Formula	System	Method	C_Q(⁷⁵As) [MHz]	Quadrupolar asymmetry parameter η_Q	Site spin magnetisation (Voronoi-cell integration) [electrons]	N_s↑ − N_s↓ in the atom's PAW sphere [electrons]	p contribution to the site's PAW-sphere spin magnetisation [electrons]
zinc-blende gallium arsenide	vacancy–arsenic complex (V_Ga–As_Ga), charge -2, spin 1/2, about Cs symmetry, nucleus: As with 2 Ga at 2.47 Å and 1 As at 2.50 Å, 4.36 Å from the atom with the most spin	HSE06	164	0.32	0.116	-0.001	0.061